Computed values

formula, symmetry, theory, result
ordered Cs0.5Rb1.5AgP, "Pm, No. 6", r2SCAN+rVV10 shifted to the HSE06 gap, "refractive index (589 nm, 34° from c) 2.56; principal refractive index at 589 nm (50° from a) 3.16; refractive index at 589 nm for light polarized along b 3.47"
C13H15ClN2O4, "P-1, No. 2", r2SCAN+rVV10 shifted to the HSE06 gap, principal refractive index at 589 nm (42° from a) 1.55; n(589 nm) at 41° from the b axis 1.85; principal refractive index at 589 nm (50° from a) 2.61
MnTa2O6 (manganese tantalate), "P-31m, No. 162", r2SCAN+U shifted to the HSE06 gap, index of refraction at 589 nm for light polarized perpendicular to the c-axis 2.24; RI at 589 nm (along c) 2.08
MnCa4N4, "Pnma, No. 62", r2SCAN shifted to the HSE06 gap, refractive index n along [100] at λ = 589 nm 2.87; refractive index at 589 nm for light polarized along b 2.48; RI at 589 nm (along c) 3.26
KHf2(PO4)3, R-3c, r2SCAN shifted to the HSE06 gap, index of refraction at 589 nm for light polarized perpendicular to the c-axis 1.64; RI at 589 nm (along c) 1.66
BeSrRbBr5, "C2/c, No. 15", r2SCAN+rVV10 shifted to the HSE06 gap, "RI at 589 nm (almost normal to the bc plane) 1.71; refractive index (589 nm, 3° from c) 1.72; refractive index at 589 nm for light polarized along b 1.73"
BiAc3Rb4S8, "R-3m, No. 166", r2SCAN shifted to the HSE06 gap with spin–orbit coupling, index of refraction at 589 nm for light polarized perpendicular to the c-axis 2.48; RI at 589 nm (along c) 2.30
Na6TeO6 (sodium orthotellurate), "R-3, No. 148", r2SCAN shifted to the HSE06 gap, index of refraction at 589 nm for light polarized perpendicular to the c-axis 1.67; RI at 589 nm (along c) 1.72
MnFeO4B, "Pnma, No. 62", r2SCAN+U shifted to the HSE06 gap, refractive index n along [100] at λ = 589 nm 2.53; refractive index at 589 nm for light polarized along b 2.35; RI at 589 nm (along c) 2.63
C4H8CdCl2N8, "P2_1/c, No. 14", r2SCAN+rVV10 shifted to the HSE06 gap, "principal refractive index at 589 nm (27° from a) 1.59; refractive index at 589 nm for light polarized along b 1.76; refractive index (589 nm, 17° from c) 2.00"
NaVBr4, P-1, r2SCAN+U+rVV10 shifted to the HSE06 gap, "n(589 nm) at 45° from the b axis 1.92; principal refractive index at 589 nm (33° from a) 2.13; refractive index (589 nm, 46° from c) 2.19"
RuNiAgF6, "P-31c, No. 163", r2SCAN+U shifted to the HSE06 gap, index of refraction at 589 nm for light polarized perpendicular to the c-axis 1.68; RI at 589 nm (along c) 1.64
C13H16O2, "P-1, No. 2", r2SCAN+rVV10 shifted to the HSE06 gap, "principal refractive index at 589 nm (47° from a) 1.60; n(589 nm) at 41° from the b axis 1.74; refractive index (589 nm, 18° from c) 1.80"
AlMgKSb2, "C2/m, No. 12", r2SCAN+rVV10 shifted to the HSE06 gap, "refractive index (589 nm, 53° from c) 3.39; refractive index at 589 nm for light polarized along b 3.55; principal refractive index at 589 nm (20° from a) 3.75"
Pa2SrS6, "P-31m, No. 162", r2SCAN+rVV10 shifted to the HSE06 gap, index of refraction at 589 nm for light polarized perpendicular to the c-axis 2.68; RI at 589 nm (along c) 2.40
HgLiO, "C2/m, No. 12", r2SCAN+rVV10 shifted to the HSE06 gap, "refractive index (589 nm, 43° from c) 2.53; refractive index at 589 nm for light polarized along b 2.80; principal refractive index at 589 nm (17° from a) 3.06"